CrTiN2 in Cm, no. 8 / MACE-MPA-0 (machine-learned potential) / E_f: -1.0 eV atom⁻¹
C14H4Te12 in P21, no. 4 / r2SCAN+D4 (remark: doubtful: it includes the strain energy of another functional's geometry) / E_f: 0.6 eV atom⁻¹